First-principles data

Zr<sub>5</sub>GaSn<sub>3</sub> in P6<sub>3</sub>/mcm, hexagonal, hafnium at the zirconium position (Hf<sub>Zr</sub>) (8-fold site), 1 in 20 by r²SCAN => a-axis lattice constant 8.691 Å, c-axis length 5.887 Å, average bond length at the dopant site (8 nearest neighbors) 3.028 Å, change in average atomic volume -0.173 %
Sc<sub>3</sub>Ag<sub>2</sub>Ga<sub>4</sub> (001) surface in C2/m, monoclinic, 7.3 Å film by r²SCAN+rVV10 => surface formation energy 1.36 J/m^2
Sc3PdAl3Si2 in P-62m by r²SCAN => mean atomic volume 17.1 A^3/atom
Zr<sub>6</sub>PdSe<sub>2</sub>, slab cut parallel to the (10-10) plane, about 13 Å thick (on the ordered crystal's own axes), with Hf for the outermost Zr by HSE06 => electronic DOS in a window of about ±0.2 eV centered on the Fermi energy 0.645 states/eV per atom
LaNdNi4Ge2Sb2 in Imma by vdW-DF2 => electronic DOS in a window of about ±0.4 eV centered on the Fermi energy 0.744 states/eV per atom, spin polarization near E<sub>F</sub> 26.06 %, maximum local spin moment 3.085 μB
SrTiSn<sub>3</sub> (11-20) surface in P6<sub>3</sub>/mmc, hexagonal, 13.8 Å film by HSE06 => electronic DOS in a window of about ±0.2 eV centered on the Fermi energy 0.432 states/eV per atom
ZrTa<sub>3</sub>Ga<sub>2</sub> (110) surface in Fmm2, orthorhombic, 6.7 Å film by PET-OMAD-S (machine-learned potential) => surface formation energy 2.22 J/m^2
InGaNAs (11-20) surface in R3m, rhombohedral, 3.7 Å film by LDA => IP 5.39 eV